Simulation summary

Formula  Space group  Case  Method  Remark  Result
[Sn(C6H4O2)(OH)2(H2O)2] dissolved in water  -  octahedral, singlet, ligand bound by 2 phenolic O; ligand, in any protonation state: catecholate  B3LYP-D4/C-PCM with 12 explicit outer waters  -  mean bond length from Sn to the ligand's phenolic O 2.083 Å; average Sn–O distance to the hydroxo ligands 2.038 angstrom; d_avg(Sn–OH₂) 2.172 angstrom; number of H-bonds donated by the solute to the outer waters 6; total number of HBs accepted from the outer solvating waters 7
a-Ta2O5 with an OH site density of 4.7 sites/nm²  -  reaction O-[C5H13O2Si]* + Hf(NMe2)4 → O-Hf(NMe2)3* + [C5H13O2Si]NMe2 (Hf(NMe2)4 = tetrakis(dimethylamido)hafnium) at a full inhibitor layer of trimethoxy(propyl)silane (bound by Si(nPr)(OMe)3 + H* → SiC5H13O2* + CH4O; 1.6 per nm²), 1.27 nm² supercell  optB88-vdW//r²SCAN+rVV10  not checked against measurements; an unconfirmed saddle; one patch of a glass that a learned potential made; the slab has a lower form  apparent barrier (transition state vs. separated reactants) 0.63 eV; surface reaction barrier starting from the adsorbed state 1.82 eV
fluorite-type NiSi2  -  diffusion of the B_Si-V_Si complex, path: the lowest for long-range travel  RPBE  not checked against measurements  lowest principal value of the elastic dipole difference, saddle point minus orientation-averaged ground state (positive = expansive) -4.3 eV; intermediate principal value of the saddle-point elastic dipole tensor relative to the orientation-averaged ground state (positive = expansive) -3.0 eV; largest principal value of the saddle-point elastic dipole tensor relative to the orientationally averaged ground-state dipole tensor (positive for lattice expansion) 3.1 eV
gaseous GeF2(NH2)2  -  name: diaminodifluorogermane  CCSD(T)//ωB97X-D3(BJ)  not checked against measurements  vertical ionisation energy (VIE) 10.99 eV; adiabatic ionisation energy 9.98 eV; electron affinity (adiabatic) 0.03 eV; vertical detachment energy of the anion 2.47 eV
gaseous Al(C2H5)2Cp  -  10 Pa in 100 Pa of N2  unimolecular rate theory on PBE0-D3(BJ)  the same calculation in ωB97M-V missed its lab check on main-group rates  log10 of the total unimolecular decomposition rate constant in s⁻¹ at 100 °C, one-step channels -9.3; log10 of the total unimolecular decomposition rate constant in s⁻¹ at 200 °C, one-step channels -4.6; log10 of the total unimolecular decomposition rate constant in s⁻¹ at 300 °C, one-step channels -1.5; log10 of the total unimolecular decomposition rate constant in s⁻¹ at 400 °C, one-step channels 0.6; decomposition temperature at a total one-step unimolecular rate of 0.01 s⁻¹ 280 °C
the gas-phase dissociative electron attachment e⁻ + SiF3(dmp) → SiF3 + dmp⁻  -  dmp: 3-dimethylaminopropyl  PBE0-D3(BJ)//ωB97X-D3(BJ)  not checked against measurements  thermodynamic threshold (T = 0 K) 4.34 eV
the aqueous cleavage of the Si-C bond of SiF3-CH3 (a cluster model of a low-k organosilicate) by HF  -  no further explicit waters, etchant at 1 mol/L, direct path with no adduct  LC-ωPBE-D3(BJ)/SMD//B3LYP-D4  this method missed its lab check; the change with temperature is unreliable  lg(k/s⁻¹) per bond from Eyring theory at 80 °C and c(etchant) = 1 mol/L -12.6
CuAl2  I4/mcm  free-standing 3.11 nm thick (110) film, 29 atomic layers, both faces Al-terminated and cut 1.35 Å above the next Al layer, 300 K, current along [001], by projection on atomic spheres  r²SCAN  -  proportion of conductance from surface states in the ballistic limit (weight within 5 Å of the surface exceeding 75%) 1 %
intermediate complex in the ligand exchange RhCl(CO)2 + AlH3 → RhH(CO)2 + AlH2Cl in the gas phase  -  spin singlet, original and newly formed bonds coexisting  ωB97M-V//ωB97X-D3(BJ)  not checked against measurements  H(298 K) − ΣH(free reactants, 298 K) -243.1 kJ mol⁻¹
Mg/Ti co-substituted wurtzite AlN with cation-site fractions of 25% Mg and 25% Ti  -  fully relaxed, single Al24Mg12Ti12N48 SQS, single domain  r²SCAN  not checked against measurements  piezoelectric modulus e33 1.97 C/m²; piezoelectric modulus e31 -0.54 C/m²; piezoelectric modulus e15 -0.18 C/m²; e31,f piezoelectric coefficient of a substrate-clamped film -1.66 C/m²
amorphous InGaZnO4 with a low mass density of 5.24 g cm⁻³  -  Zn atom (neighbours O at 1.93, 1.96 and 2.00 Å; H at 1.62 Å; nearest metal Ga at 2.95 Å; 1.62 Å from the defect) at an O vacancy holding one H (charge +1; as H on metal; the missing O was bonded to 1 Ga and 2 Zn; nearest metals Ga at 1.6 Å, Zn at 2.0 Å, Zn at 2.1 Å, Zn at 3.4 Å and Ga at 3.6 Å)  r²SCAN ΔSCF  not checked against measurements; a learned potential made the glass; without the cell's charged background, about 0.2 eV higher per unit of positive charge  Zn 2p core-level shift (CLS) from the mean Zn binding energy in the pristine film 0.15 eV
gaseous SeH(OiPr)  -  name: hydrido(isopropoxo)selenium  ωB97M-V//ωB97X-D3(BJ)  not checked against measurements; the ion is at best metastable  adiabatic ionisation energy 8.40 eV
P42/nmc tetragonal ZrO2:(Sc,F), Sc on 12.5% of cation sites, F on 6.25% of anion sites  -  zero stress, one Zr28Sc4O60F4 special quasirandom structure (SQS)  LDA  not checked against measurements  min(apc, bpc, cpc) 5.034 angstrom; intermediate pseudocubic lattice constant 5.034 angstrom; longest pseudocubic lattice constant 5.116 angstrom
4L-WSe2 in the AbA-BcB-AbA-BcB configuration  -  site letters run upward through the stack, cations lowercase and anions uppercase  HSE06-D3(BJ) on r²SCAN+rVV10 geometries  not checked against measurements  electrostatic potential difference (vacuum above minus vacuum below) -44.2 mV; out-of-plane 2D polarization (positive upward) -0.391 pC/m
α-Al2O3  R-3c, rhombohedral  Y incorporated on the Al sublattice (Y_Al), total magnetization (μB): 1 for q = +1, 0 for q = 0  HSE06  such energies were too low in their lab check  Eem^vert (e⁻ capture, initial q = +1) 6.05 eV; vertical optical transition energy for hole ionization at q = +1 2.07 eV
C  Fd-3m, cubic  N in an interstitial position (N_i), charge +1, C2 but nearly C2v symmetry, local vibrational mode: the 2nd highest of 3, mostly of atoms other than the defect's N  r²SCAN  -  wave number within the harmonic approximation 1558 1/cm; harmonic frequency with ¹³C replacing one ¹²C atom 1.25 Å from the defect's N 1529 1/cm
SiO2/Al0.25Ga0.75N (polar faces)  -  O atom (bonded to 2 Si at 1.62 to 1.63 Å with an angle of 127°; 6.1 Å into the amorphous SiO2 from the interface at the N face (000-1) of Al0.25Ga0.75N) in a stack  HSE06 ΔSCF  atoms' shifts narrowly missed their lab check; one small model of the interface  O 1s core-level shift with respect to the mean binding energy in the a-SiO2 interior -0.09 eV
Si2N2O  Cmc21  O on N's site next to interstitial H, charge -1, spin 1/2, about C1 symmetry, nucleus: Si with 1 O at 1.63 Å and 3 N at 1.73 Å, 4.99 Å from the atom with the most spin  DD-PBE0 on HSE06 geometries  this charge is never the stable one; the isotropic part lacks core polarization  Fermi-contact hyperfine coupling a for silicon-29 -23.6 MHz; b(²⁹Si) (A∥ = a + 2b) -1.29 MHz
monoclinic ZrO2  -  vacancy–H complex (V_O–H_i), charge -2, spin 1/2, on the O site with 4 Zr at a mean 2.21 Å, about C1 symmetry, nucleus: Zr with 1 H at 2.07 Å and 6 O at 2.07 to 2.31 Å, 3.27 Å from the atom with the most spin  HSE06  hardly checked against measurements for such a metal; the orbital term is left out, and may be large; the isotropic part lacks core polarization  ⁹¹Zr anisotropic hyperfine coupling constant b (A∥ = a + 2b) 4.27 MHz
a-InGaO (In:Ga = 1:5)  -  O atom (neighbours Ga at 1.84 Å (which has 4 O), Ga at 1.88 Å (5 O), Ga at 2.07 Å (5 O)), defect-free, melt-quenched sample 1  LAK ΔSCF on r²SCAN geometries  not checked against measurements; a learned potential made the glass  O 1s core-level shift (CLS) from the mean O binding energy in the pristine film -0.57 eV
monoclinic HfO2  P21/c  Cd on Hf's site, in its lowest form at each charge  r²SCAN  not checked against measurements  min eig(Pij), elastic dipole tensor, q = -2, EF − E_VBM = 0 (positive for expansion) 7.0 eV; elastic dipole tensor, middle principal component, q = -2, EF at VBM, positive if the defect expands the lattice 9.1 eV; largest elastic dipole eigenvalue at charge -2, Fermi energy at the valence-band maximum (positive if the lattice expands) 16.7 eV
Sc-substituted polar orthorhombic ZrO2 with Sc on 6.25% of cation sites and 1.56% of the O sites vacant to compensate it  -  (111) layer under equibiaxial strain of -1%, one Zr30Sc2O63 special quasi-random cell, domain-wall-free switching with interchange of spacer and polar sublayers  r²SCAN+rVV10  -  cell volume per cation at the saddle point 33.56 Å3; theoretical E_gap (at the transition state) 4.2 eV
clean Ru(0001)  -  reaction HfCp(NMe2)3 → Hf(C5H5)(NMe2)2* + NMe2* (HfCp(NMe2)3 = (cyclopentadienyl)tris(dimethylamido)hafnium) at a full inhibitor layer of benzaldehyde (bound by benzaldehyde → C7H5O* + ½ H2; 2.5 per nm²), less one molecule per cell,, 1.57 nm² supercell  r²SCAN+rVV10  -  Bader charge of the reacting Ru atom at the transition state 0.19 e; Bader charge of the reacting Hf atom at the transition state 2.27 e; Bader charge of the reacting N atom at the transition state -1.06 e
free pair of neutral manganese and iodine atoms  -  lowest-lying state found, measured from the free-atom dissociation limit  scalar-relativistic Hartree-Fock  not checked against measurements  interaction energy ΔE_int at 1.3 Å 54.18 eV; interaction energy ΔE_int at 1.4 Å 36.64 eV; interaction energy ΔE_int at 1.5 Å 24.96 eV; interaction energy ΔE_int at 1.6 Å 17.06 eV; interaction energy ΔE_int at 1.8 Å 7.158 eV; interaction energy ΔE_int at 2 Å 1.835 eV
splitting of chemisorbed AlH2Cl into adsorbed AlH2 and a chlorine adatom on Al-terminated Al3Ti(110)  -  -  harmonic transition-state theory on r²SCAN+rVV10//rev-vdW-DF2  the same calculation in rev-vdW-DF2 missed its lab check on barriers  base-10 logarithm of the forward reaction rate constant in s⁻¹ at 200 °C 8.7; base-10 logarithm of the forward reaction rate constant in s⁻¹ at 300 °C 9.4; base-10 logarithm of the forward reaction rate constant in s⁻¹ at 400 °C 10.0; log10 kb (s⁻¹ per site, unit coverages) at 300 °C 12.1; log10 of the probability of reaction per surface impingement from the gas at 300 °C 0.0
the gas-phase dissociation ZrCpCl → ZrCp + Cl  -  -  PBE0-D3(BJ)//ωB97X-D3(BJ)  not checked against measurements; a ground state's spin is unsure  dissociation energy at 0 K 5.47 eV
a-SiO2 with an OH site density of 4.1 sites/nm²  -  reaction APTES → C9H22NO3Si* + H* (by N-H scission, opening one of the surface's Si-O bonds; APTES = (3-aminopropyl)triethoxysilane), 1.45 nm² slab cell, gas phase at 10 Pa  transition-state theory on rev-vdW-DF2//r²SCAN+rVV10  this method missed its lab check on sticking probabilities; a lower path may exist; one patch of a glass that a learned potential made; the slab has a lower form; with estimated vibrations  log10 of the rate constant from the adsorbed state in s⁻¹ at 250 °C 0.7
SnO2 (P42/mnm) with H on 1.56% of the O sites (8.6×10²⁰ cm⁻³)  -  periodic array of neutral dopants, at the undoped r2SCAN lattice, no spin-orbit coupling  TASK on r²SCAN geometries  the same calculation in HSE06 missed its lab check  theoretical ΔEg (undoped host, same electron density, jellium background) -0.013 eV; increase in the optical gap ΔEg,opt (undoped host, equal electron density in jellium) 1.193 eV; optical effective mass for the same electron doping modelled by a uniform neutralising background instead of dopants 0.387 m_0; unscreened free-carrier plasma energy of the undoped crystal with as many electrons and a uniform neutralising background 1.75 eV
clean Mo(110)  -  C atom (bonded to 3 H and C; one of 2 alike) of intact adsorbed AlMe2(OiPr), adsorbate coverage of 0.89 per nm²  r²SCAN ΔSCF on r²SCAN+rVV10 geometries  its lab check passed, but had no case like this; at best metastable, as a reacted form is lower  C 1s binding energy (referenced to the Fermi level, calibrated to one measured line) 284.92 eV
F on O's site in amorphous In-Ga-Zn oxide (In:Ga:Zn = 1:1:2)  -  Fermi level at the conduction band minimum, against ½F2 and ½O2  DD-PBE0  a learned potential made the glass; not checked against measurements  site-to-site standard deviation of the formation energy in charge state +1 0.26 eV
F in place of one Cu atom 2.1 Å below the Cu(111) surface  -  -  rev-vdW-DF2  this method missed its lab check on pure metals  substitutional formation energy E_f (μ_F from gaseous HF minus 1/2 H2, μ_Cu from bulk solid Cu) 1.69 eV; segregation energy ΔE_seg referenced to a like site 4.1 Å beneath the surface (negative values favour this site) -0.11 eV
a-InGaZnO (In:Ga:Zn = 10:1:1)  -  O atom (of a hydroxyl; neighbours In at 2.08 Å (which has 5 O), In at 2.13 Å (6 O); H at 0.970 Å; 0.97 Å from the defect) at interstitial H (charge +1; as a hydroxyl; nearest metals In at 2.5 Å, In at 2.7 Å, Ga at 2.7 Å, In at 2.8 Å and In at 2.9 Å), 1 eV broadening applied, energy calibrant: measured ZnO peak  LAK with a full core hole on r²SCAN geometries  such values missed their lab check; a learned potential made the glass; includes a lasting rearrangement of the glass  O K-edge absorption onset at a cross section of 0.25 Mb 533.60 eV; center of gravity of the O K-edge absorption from 528 to 548 eV 539.65 eV; oxygen K-edge absorption peak energy (1st of 4 peaks) 536.2 eV; O K-edge absorption peak energy (2nd of 4 peaks) 538.1 eV; O K-edge XANES peak position (peak 3 of 4) 539.5 eV; E_peak (O K-edge XAS, peak 4 of 4) 547.0 eV